MACE-MPA-0 (machine-learned potential) gives Co4CuAg5Al4 (P-1) (remark: doubtful: the cell and its end members may not have kept one structure) an enthalpy of mixing ΔH_mix from the C2/m end members Co2Ag3Al2 and Co2Cu3Al2 of 32.11 meV atom⁻¹.

r2SCAN gives triclinic Ag3Al4Co4Cu3 (P-1, triclinic) (remark: doubtful: the cell and its end members may not have kept one structure) an enthalpy of mixing ΔH_mix from the C2/m end members Co2Ag3Al2 and Co2Cu3Al2 of 46.32 meV atom⁻¹.